a free-standing (111) film of 2 cation layers cut from non-polar orthorhombic (Pbcn) HfO2, indexed on a 4.9 × 5.7 × 5.2 Å cell, bare
functional: r2SCAN+rVV10
remark: the same calculation in HSE06 missed its lab check; the k-mesh can miss a band edge
ionization energy from the bulk VBM averaged over both surfaces: 7.46 eV

clean, 2×1-reconstructed (001) face of silicon, band of the Si-H stretch of SiH bonded to Ge and two Si (one mode per cell) at the reacting site after the step Si2H6(g) → Si2H5* + H* (at the two atoms of one dimer (bare Si and bare Ge)), A_cell = 2.4 nm²
functional: GGA-PBEsol
remark: not checked against measurements; the product may have lower forms; rough, from few k-points
absolute IR intensity A per cell (E ∥ surface, both directions summed): 9.9 km/mol

gaseous SeH(SMe), name: hydrido(methanethiolato)selenium
functional: ωB97M-V//ωB97X-D3(BJ)
ΔE_relax (cation, neutral geometry → cation geometry): -0.85 eV

decomposition of adsorbed Ru(acac)3 to adsorbed Ru(acac)2 and adsorbed acetylacetonate on the ruthenium (0001) surface precovered with 7.5 hydrogen atoms per square nanometer, 1.59 nm² cell, acac: acetylacetonate
functional: optB88-vdW//rev-vdW-DF2
remark: the same calculation in rev-vdW-DF2 missed its lab check on clean surfaces' barriers; DFT didn't follow the whole path
activation energy from the adsorbed reactant: 0.27 eV

gas-phase reaction Co(acac)2 → Co(acac) + acac, acac: acetylacetonate
functional: a collision-limit estimate on PBE0-D3(BJ) with Lindemann falloff
remark: not checked against measurements
log₁₀ kub (s⁻¹), upper bound at T = 300 °C and p(N2) = 100 Pa: -19.5

gaseous GeH2(OMe)2, name: dimethoxygermane
functional: B2GP-PLYP-D3(BJ)//ωB97X-D3(BJ)
remark: not checked against measurements; the ion is at best metastable
electron affinity E(optimized neutral) − E(optimized anion): -0.50 eV
vertical detachment energy of the anion: 1.62 eV

HF on p(2×1)-O/Mo(110), 0.5 ML O in threefold hollows, intact molecule, surface coverage 0.89 nm^-2
functional: r2SCAN+rVV10
remark: at best metastable, as a reacted form is lower in r2SCAN+rVV10
min. d(F–Mo), adsorbate F to surface Mo: 2.39 Å
smallest H-acceptor separation among adsorbate-donated F-H···O hydrogen bonds: 1.53 Å
maximum change in F–H bond length upon adsorption: 0.062 Å

a free-standing (-111) film of 10 cation layers cut from monoclinic (P21/c) ZrO2, bare
functional: r2SCAN+rVV10
remark: not checked against measurements
mean cation–anion bond length in cation layer 1 (numbered from the surface, average of the two faces): 2.123 Å
mean cation–anion bond length in cation layer 2 (numbered from the surface, average of the two faces): 2.143 Å
mean cation–anion bond length in cation layer 3 (numbered from the surface, average of the two faces): 2.143 Å
mean cation–anion bond length in cation layer 4 (numbered from the surface, average of the two faces): 2.143 Å
mean cation–anion bond length in cation layer 5 (numbered from the surface, average of the two faces): 2.143 Å